Computed values

LAK ΔSCF on r2SCAN geometries gives a Ga atom (with a share of the trapped electrons; neighbours O at 1.86, 1.87 and 1.92 Å; nearest metal Ga at 2.44 Å; 1.45 Å from the defect) at an O vacancy (charge 0; the missing O was bonded to 2 Ga and 1 Zn; nearest metals Ga at 1.5 Å, Ga at 1.6 Å, Zn at 1.9 Å, Zn at 3.1 Å and Ga at 3.7 Å) in low-density a-InGaZnO4 (ρ = 5.24 g/cm³) (remark: not checked against measurements; a learned potential made the glass) a core-level Ga 2p binding-energy shift (relative to its element's mean in the defect-free film) of -0.17 eV.